First-principles data

At the DFT-PBE level, ordered Si<sub>0.5</sub>Ge<sub>0.5</sub> (No. 166) (+1% biaxial strain in the (0001) plane) shows an energy relative to the unstrained structure of 2.458 meV per atom and an average in-plane stress (tensile positive) of 1.753 GPa. According to bond-order (force field), CdZnTe2 (P3m1) (+0.75% biaxial strain in the (0001) plane) has an energy relative to the unstrained structure of 1.073 meV per atom and an average in-plane stress (tensile positive) of 0.689 GPa. At the DFT-PBE level, orthorhombic Ag<sub>3</sub>Sn (-1.5% biaxial strain in the (001) plane) (remark: doubtful) shows an energy relative to the unstrained structure of 1.893 meV per atom. According to MACE-MPA-0 (machine-learned potential), MgInAlO<sub>4</sub> (No. 74) (-0.75% biaxial strain in the (001) plane) has an energy relative to the unstrained structure of 0.873 meV per atom and an average in-plane stress (tensile positive) of -1.627 GPa.